Calculated properties

BeGeAs2 (I-42d, tetragonal)
functional: HSE06 hybrid DFT
calculated band gap: 1.28 eV

LaYIr2P2 (Imm2)
functional: r2SCAN meta-GGA
calculated band gap: 0.00 eV

Mg2BeSi3N6 (P21)
functional: r2SCAN meta-GGA
calculated band gap: 4.96 eV

RbTl3Br4 (Pm-3m, cubic)
functional: HSE06 hybrid DFT
calculated band gap: 2.79 eV

CsRbSnF4 (Pnma)
functional: HSE06 hybrid DFT
calculated band gap: 2.24 eV

HfGe2O6 (R3, rhombohedral)
functional: HSE06 hybrid DFT
calculated band gap: 6.07 eV

La2CBr2 (R-3m)
functional: HSE06+D3
calculated band gap: 1.01 eV

Ba2SeO5 (I4mm)
functional: r2SCAN meta-GGA
calculated band gap: 2.60 eV

CdZr(BO3)2 (R-3)
functional: DD-r²SCANH with spin-orbit coupling
calculated band gap: 7.18 eV

PbHgBr4 (C2/m)
functional: HSE06 hybrid DFT
calculated band gap: 2.45 eV

AgPTe2 (R-3m, rhombohedral)
functional: r²SCAN+rVV10
calculated band gap: 0.00 eV

CsTeO3 (Fm-3m, cubic)
functional: HSE06 hybrid DFT
calculated band gap: 0.45 eV

kesterite Ag2ZnGeS4
functional: HSE06 hybrid DFT
calculated band gap: 2.16 eV
experiment: Ag2ZnGeS4 (tetragonal, I-42m): band gap = 2.5 eV

RbI2Br (Cm, monoclinic)
functional: r²SCAN+rVV10
calculated band gap: 1.78 eV

LiMoN2 (P63/mmc, hexagonal)
functional: r2SCAN meta-GGA
calculated band gap: 0.00 eV

SbSCl (antimony sulfochloride) (Pnma, orthorhombic)
functional: HSE06 hybrid DFT
calculated band gap: 2.32 eV

Sr2CeO4 (distrontium cerium oxide) (Pbam, orthorhombic)
functional: DD-r²SCANH with spin-orbit coupling
calculated band gap: 5.04 eV

CsSiPTe (C2, monoclinic)
functional: r²SCAN+rVV10
calculated band gap: 1.29 eV

monoclinic Y2O3 (C2/m)
functional: r2SCAN meta-GGA
calculated band gap: 4.59 eV
experiment: Y2O3 (cubic, Ia-3): band gap = 5.6 eV

CaNb2O6 (P-31m)
functional: HSE06 hybrid DFT
calculated band gap: 5.27 eV

TlPb2Ta3O10 (P4/mmm, tetragonal)
functional: evGW0
calculated band gap: 3.75 eV

Nd2Ti2O7 (neodymium dititanate) (Fd-3m, cubic)
functional: HSE06 hybrid DFT
remark: 4f levels left out
calculated band gap: 4.47 eV

PaO(IO4) (Pna21, orthorhombic)
functional: GGA-PBEsol
calculated band gap: 2.70 eV

Ir3ZnGa2 (P4/mmm, tetragonal)
functional: r2SCAN meta-GGA
calculated band gap: 0.00 eV